{"compound": "reaction AlH2(dmap)* → AlH2* + dmap* on Cu(111)", "system": "dmap: 1-dimethylamino-2-propoxide", "method": "optB88-vdW//rev-vdW-DF2", "remark": "this method puts whole depositions too far uphill", "reaction energy (each species adsorbed separately) [eV]": 1.27}